{"formula": "parallel bilayer of WSi2N4 on MoSi2N4 in AbBcBbA AbBcBbA stacking", "case": "sites lettered from the bottom, anions in capitals, strained to a common lattice", "xc": "rev-vdW-DF2", "remark": "not checked against measurements; sensitive to the choice of valence shells", "energy relative to AbBcBbA BcCaCcB stacking [meV per unit cell]": 56.95, "interlayer spacing between the facing atomic planes [Å]": 3.477}